First-principles data

| Formula | Space group | Case | Method | Result |
|---|---|---|---|---|
| NiPd3S4 | P42/m | - | HSE06 with spin-orbit coupling | theoretical band gap Eg 1.1 eV |
| CaMgSeS | R3m | - | r²SCAN+rVV10 | net magnetization 0.0 μB per atom |
| CsNa2BO3 | Pmmn | - | r2SCAN | modulus of elasticity in shear 8 GPa; E-modulus 21 GPa |
| (CO2)5(BCl3) | P1 | - | r²SCAN+rVV10 | compression modulus 7 GPa |
| HfSnS4 | P2/c | - | HSE06+D3 | E_form -1.1 eV atom⁻¹ |
| Ca2IrAs | Amm2 | - | HSE06 | theoretical band gap Eg 0.0 eV |
| CoPt2Cu | P4/mmm | - | r2SCAN | net magnetization 0.7 μB per atom |
| Mg4Co2Rh5As3P3 | P4/mmm | - | r2SCAN | volume per atom 14 Å^3/atom |
| In3AlS6 | R3 | - | r2SCAN | theoretical band gap Eg 1.5 eV |
| MoSi2O7 | Cm | - | r²SCAN+U | E_form -2.6 eV atom⁻¹ |
| BiNiF6 | P-1 | - | r2SCAN | theoretical band gap Eg 0.0 eV |
| Pr4Th6H6Se15 | P63/m | - | r2SCAN | volume per atom 22 Å^3/atom |
| YRhO3 | Cmcm | Sr_Y | the study of a defect in DD-RSH-CAM (with r²SCAN's lattice and size correction) | acceptor charge transition level (CTL) of the defect above EV in DD-RSH-CAM 0.87 eV; depth of the deepest CTL from the closest band edge (DD-RSH-CAM functional) 0.87 eV |
| InBi | P4/nmm | - | LDA | modulus of elasticity in shear 18 GPa; E-modulus 48 GPa |
| In4B9N13 | Cm | - | r2SCAN | volume per atom 12 Å^3/atom |
| CaAl4O7 | C2/c | - | r2SCAN | net magnetization 0.0 μB per atom |
| Mn5Ir4B24 | P2/m | - | r2SCAN | compression modulus 275 GPa |
| TaCu2Si2 | P-3m1 | - | r2SCAN | density 8.10 g/cc; energy above the convex hull of competing phases 281 meV atom⁻¹; cohesive energy 5.04 eV atom⁻¹; total DOS at the Fermi energy 0.38 per eV per atom |
| InGaN2 | Pna21 | - | r2SCAN | density 6.62 g/cc; cohesive energy 4.05 eV atom⁻¹ |
| Cs2MgI2Cl2 | I4/mmm | - | r²SCAN+rVV10 | compression modulus 20 GPa |
| Pb2Sc4N3 | P-3m1 | - | r2SCAN | net magnetization 0.0 μB per atom |
| MoTeO6 | P21/c | - | r²SCAN+U | compression modulus 83 GPa |
| BaCdSiSe4 | I222 | - | r²SCAN+rVV10 | density 4.82 g/cc; energy above the convex hull of competing phases 25 meV atom⁻¹; cohesive energy 3.90 eV atom⁻¹ |
| Ti3VCo2O | Fd-3m | (111) facet | PBEsol | surface energy γ 2.5 J m⁻² |